Simulation summary

crystal & space group & case & theory & remark & result \\
\hline
SrPdNiZn & R3m, rhombohedral & - & r²SCAN & - & mean atomic volume 20.7 Å^3/atom \\
HfZrMnFe & F-43m, cubic & neutral Zr_Mn center, relative to the pure elements, supercell of 32 atoms & MACE-MPA-0 (machine-learned potential) & - & formation energy E_f 1.85 eV \\
SrPtCuZn & R3m & - & r2SCAN+D3(BJ)-ATM & doubtful & near-Fermi-level density of states (DOS, window half-width ≈ 0.4 eV) 0.338 states/eV per atom \\
MnFe2Co2 & P3m1, trigonal & Al_Co center (site 4 of 4), Al doping level: 6.25% & GGA-PBEsol & doubtful & a 2.446 Å; c lattice constant 19.59 Å; mean distance between the dopant and its 12 nearest neighbours 2.468 Å; relative change in volume per atom 1.603 % \\
La2GeI2 & R-3m, rhombohedral & As_Ge center, 1 out of 7 & r2SCAN+D3(BJ) & doubtful & substitution energy -1.85 eV \\
HoRu2Si2 & I4/mmm & - & PBEsol+SOC & - & net magnetic moment μ 0.73 μB per atom \\
Mg9In2Al & P4/mmm, tetragonal & neutral N_i center, relative to the pure elements, supercell of 48 atoms & r²SCAN & - & formation energy E_f -0.83 eV \\
Ni2AuIn2 & P3m1, trigonal & - & HSE & - & near-Fermi-level density of states (DOS, window half-width ≈ 0.4 eV) 0.391 states/eV per atom \\
MoCo3Si2Ge2 & P1 & - & PET-OMat-S (machine-learned potential) & - & G_Hill 73.78 GPa; modulus of elasticity (Hill average) 192.4 GPa; highest Γ-point phonon frequency of the simulation cell 409.1 cm^-1; mixing energy relative to MoCo3Si4 and MoCo3Ge4 in the R3 structure 11.88 meV atom⁻¹; Voigt-Reuss-Hill Poisson ratio ν_VRH 0.304; v_L (polycrystal) 5.846 km/s \\
LaPtGeSi & P2_1/m, monoclinic & - & GGA-PBEsol & doubtful: it relaxed to a cell whose proportions differ from the given one's by over 8% & compression modulus 118 GPa \\
VNiGe & P2_1/m, monoclinic & (010) surface, 12.1 Å thick & r²SCAN & - & average distance from each atom to its closest neighbor 2.381 Å; slab thickness between the outermost nuclei 10.37 Å; shortest interatomic distance 2.331 Å \\
Hf2Zr3S7Se3 & - & V substituting for Hf (next to 2 S and 4 Se) in a sheet, 1 in 4 & HSE & - & CBM depth below vacuum 5.58 eV \\